{"formula": "NiFeB2", "sg": "P2_1/m", "case": "(010) surface, 4.5 Å thin film", "xc": "GGA-PBEsol", "remark": "doubtful", "surface energy [J/m2]": 3.33}
{"formula": "GaIn3Se3S", "sg": "P3m1", "case": "Sn substituting for Ga (Sn_Ga), (0001) biaxial strain ε_∥ = -1.6% (ordered-cell indexing), 1 of 4 sublattice sites", "xc": "PBEsol+D3(BJ)", "remark": "doubtful: it includes the strain energy of another functional's geometry", "substitution energy [eV]": 1.23}
{"formula": "ScLi6Na", "sg": "R-3m", "xc": "GGA-PBEsol", "computed band gap [eV]": 0.00}
{"formula": "Li16SBr11Cl4", "sg": "P1", "xc": "revPBE+D3(BJ)", "largest spin moment on one atom [μB]": 0.536}
{"formula": "perovskite MgKF3", "sg": "Pm-3m", "case": "neutral K vacancy defect (Vac_K), 35-atom host supercell", "xc": "GGA-PBEsol", "computed widest gap near the Fermi level [eV]": 7.196, "computed gap between filled and empty levels [eV]": 0.000}
{"formula": "GeSi2N4", "sg": "P21/m", "case": "neutral N vacancy (site 1 of 4), 28-atom cell, from the pure elements", "xc": "PET-OMat-S (machine-learned potential)", "formation energy [eV]": 3.84}
{"formula": "Na2RbBO3", "sg": "Pmmn", "case": "Si substituting for B (Si_B), on 1 of 4 sublattice sites", "xc": "HSE06@PBE", "computed widest gap near the Fermi level [eV]": 1.954, "computed gap between filled and empty levels [eV]": 1.954, "net spin moment of the cell [μB]": 1, "largest spin moment on one atom [μB]": 0.178}
{"formula": "open-framework Si (Si24)", "case": "neutral Si self-interstitial (Si_i), 36-atom simulation cell, with respect to the elemental phases", "xc": "GGA-PBE", "remark": "doubtful", "formation energy [eV]": 2.39}
{"formula": "In3Al3AsP2Bi3", "sg": "Cm", "xc": "PET-OMat-S+D3(BJ) (machine-learned potential)", "formation energy [eV/atom]": -0.03}
{"formula": "WO2Br2", "sg": "Pmma", "case": "two-dimensional (2D) nanosheet, 1 layer thick", "xc": "rev-vdW-DF2", "electron affinity [eV]": 6.26}
{"formula": "PdCoSi2", "sg": "P2_1", "xc": "PET-OMat-S (machine-learned potential)", "lowest optical phonon at the zone centre (negative if imaginary) [cm⁻¹]": 97.11}
{"formula": "SnSi4C5", "sg": "R3m", "case": "B substituting for C (site 1 of 5), 20% B", "xc": "GGA-PBEsol", "lattice constant a [Å]": 3.153, "lattice constant c [Å]": 40.56, "mean distance from the doped site to its 4 nearest neighbours [Å]": 2.136, "change in volume per atom [%]": 2.083}
{"formula": "ZnSiO3", "sg": "Imm2", "case": "N substituting for O (site 3 of 4), 1 in 30", "xc": "SevenNet-0 (machine-learned potential)", "substitution energy [eV]": 4.42}
{"formula": "ordered AlAs0.25Sb0.75", "sg": "R3m", "xc": "r²SCAN", "formation energy [eV/atom]": -0.33}
{"formula": "BiSb3Se2Te4", "sg": "Pm", "xc": "PBE+D3(BJ)", "remark": "doubtful: the gap is so narrow that the bands may be inverted", "hole mass (harmonic mean over directions) [m_e]": 0.119}
{"formula": "ordered InP0.5As0.5", "sg": "R3m", "case": "(11-20) surface, 6.4 Å thin film", "xc": "PW91", "electron affinity [eV]": 4.48}
{"formula": "SnZnCdO4", "sg": "Imma", "xc": "GGA-PBEsol", "formation energy [eV/atom]": -1.45}
{"formula": "MoWTa", "sg": "Fmm2", "case": "(010) surface, 11.5 Å thin film", "xc": "PET-OMat-S (machine-learned potential)", "surface energy [J/m2]": 2.80}
{"formula": "SnSi2GeO8", "sg": "C2", "xc": "GGA-PBEsol", "mean electron effective mass [m_e]": 0.60}
{"formula": "Ni", "case": "slab model of the (111) surface, ~10 Å thick, outermost Ni replaced by Ag", "xc": "DFT-LDA", "density of states within about 0.2 eV of the Fermi level [states/eV per atom]": 1.260, "spin polarisation near the Fermi level [%]": -69.02, "largest spin moment on one atom [μB]": 0.662}
{"formula": "PdPtSi2", "sg": "Pmc2_1", "case": "(010) surface, 18.2 Å thin film", "xc": "GGA-PBE", "density of states within about 0.2 eV of the Fermi level [states/eV per atom]": 0.416}
{"formula": "PdMnGe", "sg": "P-62m", "case": "(10-10) surface, 10.0 Å thin film", "xc": "DFT-LDA", "surface energy [J/m2]": 1.80}
{"formula": "ordered In0.5Ga0.5Se", "sg": "R3m", "case": "Pb substituting for In (Pb_In), on 1 of 7 sublattice sites", "xc": "vdW-DF-C09", "remark": "doubtful", "net spin moment of the cell [μB]": 0.437, "largest spin moment on one atom [μB]": 0.093}
{"formula": "Ti2SrBaO6", "sg": "Fm-3m", "xc": "GGA-PBE", "computed band gap [eV]": 1.90, "lab value": "Ba0.5Sr0.5TiO3 (alloy, Pm-3m): optical gap = 3.96 eV (film)"}